When fluorine interstitial close to the amorphous Al2O3/amorphous InGaZn4O7 interface (0.3 Å into the amorphous Al2O3 from interface 1, bonded to 2 Al at charge +3, bonded to 1 Al + 1 Zn at charge -1, Fermi level at the VBM of amorphous InGaZn4O7, against F2 molecules) is calculated with HISS (remark: one site in one model; includes a wider rearrangement of the stack; the defect moves or rebonds away from this site; not converged with the cell's size; its depth differs with its charge; not checked against measurements), the formation energy (charge +3) is -4.63 eV. We ran r2SCAN meta-GGA on Co on Li's site in ferroelectric LiTaO3 (R3c) and found that its local moment on the Co atom (charge +5, in its PAW sphere) is 1.26 μB, its local moment on the Co atom (charge +4, in its PAW sphere) is 1.18 μB, its local moment on the Co atom (charge +3, in its PAW sphere) is 0.86 μB, its local moment on the Co atom (charge +1, in its PAW sphere) is 2.66 μB and its local moment on the Co atom (charge 0, in its PAW sphere) is 2.03 μB. We ran r2SCAN on HSE06 geometries on a substitutional scandium impurity at the hafnium site (ScHf) in HfSiO4 (No. 141) (charge +1, spin 1, about C1 symmetry, nucleus: Si with 4 O at 1.60 to 1.71 Å, 1.71 Å from the atom with the most spin) (remark: a lower, rearranged state exists) and found that its net spin on the atom (in its Voronoi cell) is -0.013 electrons. When a single Cl adatom on bare InP(110) is calculated with transition-state theory on r2SCAN+rVV10 (remark: this method missed its lab check on barriers), the rate per path of hopping in the easiest direction (25 °C) is 2.3e+06 s⁻¹, the rate per path of hopping in the easiest direction (100 °C) is 3.5e+07 s⁻¹, the rate per path of hopping in the easiest direction (250 °C) is 7.9e+08 s⁻¹ and the rate per path of hopping in the easiest direction (400 °C) is 4.4e+09 s⁻¹. When the gas-phase dissociative ionization e⁻ + Pd(OH)(dmap) → Pd(dmap) + OH⁺ + 2 e⁻ (dmap: 1-dimethylamino-2-propoxo) is calculated with PBE0-D3(BJ)//ωB97X-D3(BJ) (remark: not checked against measurements), the thermochemical threshold energy at 0 K is 15.81 eV. We ran RPBE//r2SCAN+rVV10 on the reaction O-Sn(iPr)(NMe2)2* + H2O → O-Sn(iPr)(NMe2)(OH)* + HNMe2 (co-reactant's ligand exchange; following O-H* + Sn(iPr)(NMe2)3 → O-Sn(iPr)(NMe2)2* + HNMe2; the grafted Sn is bonded to one O and two OH of the surface) on hydroxyl-covered β-Ga2O3(010) surface bearing 5.8 terminal and 5.8 bridging OH groups nm⁻² (1.37 nm² cell) (remark: not checked against measurements; the reference surface relaxed to a lower form) and found that its adsorption energy before reaction (negative if bound) is -0.19 eV, its reaction energy (from the separated reactants to the separated products, at the best site found) is -1.44 eV and its reaction energy (from the separated reactants to the adsorbed products, before desorption) is -0.49 eV. We ran r2SCAN + harmonic transition-state theory on a Si dangling bond (backed by three Si, a centre of the Pb family) near the interface of model 3 of the SiO2/Si(001) interface (0.9 Å into the Si from interface 1, total charge 0, reaction: Si-H + H2O → Si-OH + H2) (remark: one path at one site in one model; the reactants have a lower arrangement; only H's modes are counted; no tunnelling; not checked against measurements) and found that its kinetic isotope effect on the forward rate, hydrogen over deuterium (at 125 °C) is 4.7 and its kinetic isotope effect on the forward rate, hydrogen over deuterium (at 400 °C) is 2.7. When the carbon–carbon complex (CN–CB) in hexagonal BN (at the measured lattice, charge -1, spin 1/2, about C2v symmetry, nucleus: B with 3 N at 1.44 to 1.46 Å, 2.49 Å from the atom with the most spin, mean of 2 alike) is calculated with r2SCAN on HSE06 geometries, the quadrupole coupling eQVzz/h of ¹¹B is 3.40 MHz and the net spin on the atom (in its Voronoi cell) is 0.034 electrons.